1. AgMg(110)/tin dioxide (110) (rutile type): r²SCAN+rVV10 (remark: this method failed its lab check) work of separation 2.01 J m-2, Wad (capped at 2γ_metal) 2.01 J m-2, wetting angle θ 32 degrees
2. tetragonal bismuth oxyselenide (101)/cubic calcium fluoride (111): r²SCAN+rVV10 work of separation 0.25 J m-2, d_min (film–substrate) 2.69 Å, interface dipole Δ 0.16 eV
3. Pnnm RuAs2(010) on I41/amd CaCrO4(110): r²SCAN+rVV10 work of separation 1.02 J m-2, d_min (film–substrate) 2.25 Å, interface dipole Δ -0.02 eV
4. Cc Cu2SiS3(010) on F-43m AlSb(110): r²SCAN+rVV10 work of separation 0.66 J m-2, d_min (film–substrate) 2.37 Å, interface dipole Δ 0.67 eV
5. orthorhombic platinum digermanide (010)/orthorhombic cesium lead bromide (010): r²SCAN+rVV10 (remark: this method failed a lab check: work of separation) work of separation 0.62 J m-2
6. hexagonal manganese antimonide (10-10)/orthorhombic strontium pyrotantalate (010): r²SCAN+rVV10 (remark: this method failed a lab check: work of separation) work of separation 0.36 J m-2
7. cubic silver(111)/rhombohedral calcium carbonate (10-11): r²SCAN+rVV10 (remark: this method failed a lab check: work of separation) work of separation 0.43 J m-2
8. I-42d AgInSe2(110) on F-43m CdS(110): r²SCAN+rVV10 work of separation 0.98 J m-2, closest approach of atoms across the junction 2.45 Å, interface dipole Δ 0.17 eV
9. tetragonal PaAs2(001)/rhombohedral Pt3Te4(0001): r²SCAN+rVV10 work of separation 0.71 J m-2, d_min (film–substrate) 2.75 Å, contact potential -0.07 eV
10. tetragonal copper cadmium germanium selenide (001)/tetragonal BST50(110) [perovskite (100)]: r²SCAN+rVV10 work of separation 0.86 J m-2, d_min (film–substrate) 1.92 Å, interface dipole Δ -0.20 eV
11. cobalt(0001)/aluminum nitride (10−10) (wurtzite type): r²SCAN+rVV10 (remark: this method failed its lab check) work of separation 2.34 J m-2, Wad (capped at 2γ_metal) 2.34 J m-2, wetting angle θ 95 degrees
12. P63/mmc MoS2(0001) on P63/mmc Na3As(0001): r²SCAN+rVV10 work of separation 0.53 J m-2, d_min (film–substrate) 2.88 Å, interface dipole Δ 2.27 eV
13. rhombohedral bismuth(0001)/cubic SrHg(110): r²SCAN+rVV10 work of separation 0.91 J m-2, d_min (film–substrate) 3.03 Å, contact potential 1.11 eV
14. cubic scandium arsenide (100)/cubic copper(100): r²SCAN+rVV10 work of separation 2.04 J m-2, d_min (film–substrate) 2.48 Å, contact potential -0.32 eV
15. Al3Sc(111) on AlF3(10−10) (rhombohedral trifluoride structure): r²SCAN+rVV10 (remark: this method failed a lab check: a work of adhesion's change between two substrates) work of separation 0.80 J m-2, Wad (capped at 2γ_metal) 0.80 J m-2, wetting angle θ 118 degrees
16. cubic cobalt disulfide (100)/orthorhombic antimony trisulfide (100): r²SCAN+rVV10 (remark: this method failed a lab check: work of separation) work of separation 0.29 J m-2